Computed values

crystal & case & method & remark & result \\
\hline
180° DW on (010) in o-ZrO$_{2}$ (Pca21) & with the tetragonal pattern kept and the polar layers shifted by half a cell & HSE06 on r2SCAN+rVV10 geometries & not checked against measurements & wall energy 242.1 mJ/m²; barrier for the whole wall to move one step (with oxygen staying in its cation tetrahedron) 53.4 mJ/m² \\
180° DW on (100) in o-HfO$_{2}$ (Pca21) & with the tetragonal pattern kept and the polar layers in register, strained across the polar axis by 0% along a and +1.5% along b & DFT-PBEsol & not checked against measurements & wall energy 208.9 mJ/m²; barrier for the whole wall to move one step (with oxygen staying in its cation tetrahedron) 123.2 mJ/m²; change in polarization across the wall (with oxygen staying in its cation tetrahedron) 104.4 μC/cm² \\